| crystal | case | functional | longest C-H bond length in the molecule [Å] | largest displacement of an atom of the sheet [Å] | net spin moment [μB] |
|---|---|---|---|---|---|
| CH4 + holey h-BN system (one molecule on a free-standing single layer, six atoms of one ring removed, 6 rim atoms bearing one H apiece) | in its physisorption well on the way in | r2SCAN+rVV10 | 1.090 | 0.25 | 0.00 |